When HfCu₃Se₂S₂ (space group Cmm2) is calculated with r²SCAN-L, the energy of formation is -0.65 eV per atom.
When BeZn₅Se₆ (space group P3m1) is calculated with DFT (LDA) (remark: doubtful: it includes the strain energy of another functional's geometry), the energy of formation is -0.66 eV per atom.
We ran DFT (r2SCAN) on TlSeS (space group P2₁/c) and found that its density is 5.874 g/cm³, its mean distance to the nearest neighbour is 2.496 Å, its lattice constant a is 5.330 Å, its lattice constant b is 9.471 Å, its lattice constant c is 7.066 Å and its β of the conventional cell is 90.12 °.
We ran DFT-PBEsol on pyrite-type PtSb₂ (-2.25% biaxial strain parallel to (001), zero out-of-plane strain) and found that its density of states within about 0.4 eV of the Fermi level is 0.151 states/eV per atom, its energy relative to the unstrained cell is 22.74 meV/atom and its mean in-plane stress, positive in tension is -7.660 GPa.
We ran BEEF-vdW on ScPtAg (space group I4mm) and found that its energy of formation is -0.71 eV per atom.
We ran DD-r²SCANH on Ba₂AlNbO₆ (space group Fm-3m) and found that its computed band gap is 5.14 eV.
When Mg₂TaN₃ (space group C2/m) is calculated with DFT (r2SCAN), the volume is 10.4 Å³ per atom.
When CaCu₄Bi₂ (space group R-3m) is calculated with DFT-PBEsol, the lowest optical phonon at the zone centre (negative if imaginary) is 19.42 cm⁻¹.
When ScRhCuZn (space group F-43m) is calculated with OFR2, the volume is 14.6 Å³ per atom.
When Mg₃Cd (space group Pm-3m) is calculated with MACE-MPA-0 (machine-learned potential), the energy of formation is -0.06 eV per atom. Measurements on Mg3Cd (D019, P63/mmc) find a formation enthalpy of -22 kJ/mol, or -0.058 eV/atom.
When Zn₆S₃Se₂Te (space group P-4m2) is calculated with DFT (r2SCAN), the lattice constant a is 3.971 Å, the lattice constant c is 16.74 Å, the density is 4.870 g/cm³ and the mean distance to the nearest neighbour is 2.397 Å.
When CsMg₄P₃ (space group P4/mmm) is calculated with PBEsol on HSE06 bands with spin–orbit coupling, the electron mobility at 300 K (mean over directions) is 93.16 cm²/(V s), the electron mobility at 300 K (in the basal plane) is 99.94 cm²/(V s) and the electron mobility at 300 K (along c) is 79.60 cm²/(V s).
We ran DFT-PBEsol on SrZnInAl₂ (space group Imm2) and found that its longitudinal speed of sound in a polycrystal is 4.787 km/s, its transverse speed of sound in a polycrystal is 2.916 km/s and its elastic Debye temperature is 342.2 K.
When ZrSi3CGe3 (space group Amm2) is calculated with hybrid DFT (HSE06) (remark: without LO-TO splitting), the top optical phonon is 788 cm⁻¹.
When MgAg2Cu (space group I4/mmm) (-1.2% biaxial strain in the (110) plane) is calculated with DFT (r2SCAN) (remark: without LO-TO splitting), the top optical phonon is 268 cm⁻¹.
When HgAg₂SiS₄ (space group I-42m) is calculated with DFT (r2SCAN) (remark: without LO-TO splitting), the top optical phonon is 504 cm⁻¹.